Simulation summary

Ti22KN22 (space group P4/mmm) | r2SCAN | total magnetic moment per atom 0.00 μ_B/atom